Computed values

According to DFT (r2SCAN), BaNi2P2 in No. 70 has a bare Drude plasma energy of 3.38 eV, a minimum Drude plasma frequency over polarization directions of 3.06 eV, an energy of the lowest plasmon mode of 14.44 eV, a plasmonic quality factor −ε_1/ε_2 at 633 nm of 0.72, an absorptance averaged over the solar spectrum in the opaque limit of 42 % and a luminous transmittance T_lum for a 10 nm thin film of 55 %.
At the DFT (r2SCAN) level, Ag8Zn3In2 in No. 10 shows a bare Drude plasma energy of 6.36 eV, a minimum Drude plasma frequency over polarization directions of 6.31 eV, an energy of the lowest plasmon mode of 8.64 eV, a plasmonic quality factor −ε_1/ε_2 at 633 nm of 1.4, an absorptance averaged over the solar spectrum in the opaque limit of 18 % and a luminous transmittance T_lum for a 10 nm thin film of 25 %.
At the DFT (r2SCAN) level, Sr2RhZn3Ge4 in P-4m2 shows a bare Drude plasma energy of 5.18 eV, a minimum Drude plasma frequency over polarization directions of 3.07 eV, an energy of the lowest plasmon mode of 13.94 eV, a plasmonic quality factor −ε_1/ε_2 at 633 nm of 0.38, an absorptance averaged over the solar spectrum in the opaque limit of 37 % and a luminous transmittance T_lum for a 10 nm thin film of 35 %.
At the DFT (r2SCAN) level, La2Pt4InAl3 in No. 115 shows a bare Drude plasma energy of 4.55 eV, a minimum Drude plasma frequency over polarization directions of 2.70 eV, an energy of the lowest plasmon mode of 12.77 eV, a plasmonic quality factor −ε_1/ε_2 at 633 nm of 0.48, an absorptance averaged over the solar spectrum in the opaque limit of 37 % and a luminous transmittance T_lum for a 10 nm thin film of 35 %.
According to DFT (r2SCAN), Y2GaAlGe in No. 59 has a bare Drude plasma energy of 2.72 eV, a minimum Drude plasma frequency over polarization directions of 2.56 eV, an energy of the lowest plasmon mode of 14.26 eV, a plasmonic quality factor −ε_1/ε_2 at 633 nm of 0.07, an absorptance averaged over the solar spectrum in the opaque limit of 47 % and a luminous transmittance T_lum for a 10 nm thin film of 32 %.
According to DFT (r2SCAN), K2PtPaO6 in No. 225 has a bare Drude plasma energy of 2.43 eV, an energy of the lowest plasmon mode of 1.01 eV, an interband absorption edge of 3.49 eV, a spectral width of the transmission window above the plasmon of 2.47 eV, an absorptance averaged over the solar spectrum in the opaque limit of 80 % and a luminous transmittance T_lum for a 10 nm thin film of 94 %.
At the DFT (r2SCAN) level, Sc2NiSi in P21/m shows a bare Drude plasma energy of 1.92 eV, a minimum Drude plasma frequency over polarization directions of 0.88 eV, an energy of the lowest plasmon mode of 15.12 eV, a plasmonic quality factor −ε_1/ε_2 at 633 nm of 0.09, an absorptance averaged over the solar spectrum in the opaque limit of 44 % and a luminous transmittance T_lum for a 10 nm thin film of 27 %.
At the DFT (r2SCAN) level, AcMg2In2 in No. 139 shows a bare Drude plasma energy of 3.72 eV, a minimum Drude plasma frequency over polarization directions of 3.09 eV, an energy of the lowest plasmon mode of 11.38 eV, a plasmonic quality factor −ε_1/ε_2 at 633 nm of 0.13, an absorptance averaged over the solar spectrum in the opaque limit of 41 % and a luminous transmittance T_lum for a 10 nm thin film of 25 %.
At the DFT (r2SCAN) level, ScZrSe3 in C2/m shows a bare Drude plasma energy of 3.23 eV, a minimum Drude plasma frequency over polarization directions of 2.44 eV, an energy of the lowest plasmon mode of 1.42 eV, a spectral width of the transmission window above the plasmon of 0.00 eV, an absorptance averaged over the solar spectrum in the opaque limit of 65 % and a luminous transmittance T_lum for a 10 nm thin film of 58 %.
At the DFT (r2SCAN) level, Ba2AgGa in No. 11 shows a bare Drude plasma energy of 1.38 eV, a minimum Drude plasma frequency over polarization directions of 0.87 eV, an energy of the lowest plasmon mode of 8.01 eV, a plasmonic quality factor −ε_1/ε_2 at 633 nm of 0.27, an absorptance averaged over the solar spectrum in the opaque limit of 47 % and a luminous transmittance T_lum for a 10 nm thin film of 38 %.
At the DFT (r2SCAN) level, RhAu3Zn4 in P4/mmm shows a bare Drude plasma energy of 6.86 eV, a minimum Drude plasma frequency over polarization directions of 5.79 eV, a plasmonic quality factor −ε_1/ε_2 at 633 nm of 1.2, an absorptance averaged over the solar spectrum in the opaque limit of 24 %, a luminous transmittance T_lum for a 10 nm thin film of 32 % and an energy width ΔE of the hyperbolic window of 0.00 eV.
At the DFT (r2SCAN) level, CuNiS2 in No. 122 shows a bare Drude plasma energy of 1.98 eV, a minimum Drude plasma frequency over polarization directions of 1.67 eV, an energy of the lowest plasmon mode of 3.40 eV, a spectral width of the transmission window above the plasmon of 0.00 eV, a plasmonic quality factor −ε_1/ε_2 at 633 nm of 1.7 and an absorptance averaged over the solar spectrum in the opaque limit of 35 %.
At the DFT (r2SCAN) level, Sc2Pt9Bi in No. 123 shows a bare Drude plasma energy of 2.63 eV, a minimum Drude plasma frequency over polarization directions of 2.27 eV, an energy of the lowest plasmon mode of 12.27 eV, an absorptance averaged over the solar spectrum in the opaque limit of 41 %, a luminous transmittance T_lum for a 10 nm thin film of 12 % and an energy width ΔE of the hyperbolic window of 0.00 eV.
According to DFT (r2SCAN), Ag2Au8In in No. 12 has a bare Drude plasma energy of 6.69 eV, a minimum Drude plasma frequency over polarization directions of 6.48 eV, a plasmonic quality factor −ε_1/ε_2 at 633 nm of 2.6, an absorptance averaged over the solar spectrum in the opaque limit of 21 %, a luminous transmittance T_lum for a 10 nm thin film of 48 % and an energy width ΔE of the hyperbolic window of 0.00 eV.
According to DFT (r2SCAN), Zr3NiAu2Zn3 in No. 189 has a bare Drude plasma energy of 3.16 eV, a minimum Drude plasma frequency over polarization directions of 1.84 eV, an energy of the lowest plasmon mode of 14.29 eV, a plasmonic quality factor −ε_1/ε_2 at 633 nm of 0.08, an absorptance averaged over the solar spectrum in the opaque limit of 42 % and a luminous transmittance T_lum for a 10 nm thin film of 21 %.
According to DFT (r2SCAN), Pr2Zn5Pb in No. 63 has a bare Drude plasma energy of 2.92 eV, a minimum Drude plasma frequency over polarization directions of 1.90 eV, an energy of the lowest plasmon mode of 13.12 eV, an absorptance averaged over the solar spectrum in the opaque limit of 43 %, a luminous transmittance T_lum for a 10 nm thin film of 22 % and an energy width ΔE of the hyperbolic window of 0.00 eV.